Computed values

Formula  Theory  DOS near E_F (about ±0.4 eV) [states/eV per atom]  Spin polarisation in the vicinity of the Fermi level [%]  Highest spin moment of any atom [μ_B]
spinel NiIn₂O₄  LDA  0.486  -99.23  1.574